First-principles data

compound & symmetry & system & theory & remark & emission FWHM at 0 K for electron capture in charge state +4 [eV] \\
\hline
monoclinic HfO$_2$ & #14 & Te-for-O substitution, O site type: 4 × Hf at mean 2.20 Å, spin polarization 0 μB at q = +4 and 1 μB at q = +3 & HISS & it has rearranged away from the named sites; one charge is never the lowest (negative U); an unsure charge correction; such values missed their lab check & 0.54 \\